{"compound": "MgCd4BeS3Te3", "space_group": "Cm, monoclinic", "method": "rSCAN", "remark": "doubtful: it includes the strain energy of another functional's geometry", "energy of mixing from Cd5BeS3Te3 and Mg5BeS3Te3 in the Cm structure [meV/atom]": 1.188}
{"compound": "RhCoCuAl3", "space_group": "Amm2", "system": "(010) surface, 8.3 Å film", "method": "MS-B86bl", "remark": "doubtful: it includes the strain energy of another functional's geometry", "surface energy [J/m2]": 1.6}
{"compound": "Nb2AuC", "space_group": "R3m", "system": "(11-20) surface, 7.8 Å film", "method": "r2SCAN meta-GGA", "work function [eV]": 3.7}
{"compound": "Ga2Al2N3P (11-20) surface", "space_group": "R3m, rhombohedral", "system": "8.2 Å thick film", "method": "r2SCAN meta-GGA", "electron affinity [eV]": 3.7}
{"compound": "SrMnTeO6", "space_group": "P312, trigonal", "method": "r2SCAN+rVV10", "hole mass (harmonic mean over directions) [m_e]": 2.778, "largest spin moment on one atom [μB]": 2.623}
{"compound": "trirutile Ta2VO6", "system": "P_O center (site 2 of 2), 1 out of 24", "method": "HSE06 hybrid DFT", "remark": "not the ground state; doubtful", "calculated widest gap near the Fermi level [eV]": 1.434}
{"compound": "ScIn2Se4", "space_group": "R-3m", "system": "sheet, 1 layer", "method": "BEEF-vdW", "work function [eV]": 4.4}
{"compound": "Mn4VFeGe2N2", "space_group": "I422", "method": "DFT (PBEsol)", "remark": "doubtful", "density of states within about 0.4 eV of the Fermi level [states/eV per atom]": 0.970, "spin polarisation near the Fermi level [%]": -16.77, "largest spin moment on one atom [μB]": 1.172, "energy of mixing from Mn2FeGeN and Mn2VGeN in the I4/mcm structure [meV/atom]": 18.20}
{"compound": "Ti5RhPd4", "space_group": "P4/mmm", "system": "Hf substituting for Ti (site 3 of 3), 1 in 20", "method": "DFT (PBEsol)", "substitution energy [eV]": 0.1}
{"compound": "Ti6V2CN3", "space_group": "Cm, monoclinic", "method": "vdW-DF2", "density of states within about 0.4 eV of the Fermi level [states/eV per atom]": 0.696}
{"compound": "CrRu3", "space_group": "Pmmn, orthorhombic", "method": "mBEEF", "density of states within about 0.2 eV of the Fermi level [states/eV per atom]": 0.973}
{"compound": "ordered Ba0.5Sr0.5WO4", "space_group": "I-4m2, tetragonal", "method": "SevenNet-l3i5 (machine-learned potential)", "elastic constant C44 [GPa]": 15.78, "Poisson's ratio (Hill average)": 0.383, "longitudinal speed of sound in a polycrystal [km/s]": 3.606, "transverse speed of sound in a polycrystal [km/s]": 1.570, "elastic Debye temperature [K]": 197.9}
{"compound": "TiMo3Se6Te2", "space_group": "Imm2, orthorhombic", "system": "As_Se center (next to 3 Mo), 1 out of 12", "method": "r2SCAN+D3(BJ)", "density of states within about 0.4 eV of the Fermi level [states/eV per atom]": 0.540}
{"compound": "RbMgSbBr6", "space_group": "P312, trigonal", "method": "SOGGA", "mean electron mass [m_e]": 0.96}
{"compound": "Mn2GeO4", "system": "(010) film, about 14 Å thick, with Zn for the outermost Mn", "method": "DFT (PBEsol)", "net moment [μB/atom]": 0.9}
{"compound": "Ta2NbP3 (10-10) surface", "space_group": "R32, rhombohedral", "system": "8.2 Å thick film", "method": "HSE06 hybrid DFT", "remark": "doubtful: it includes the strain energy of another functional's geometry", "surface energy [J/m2]": 2.8}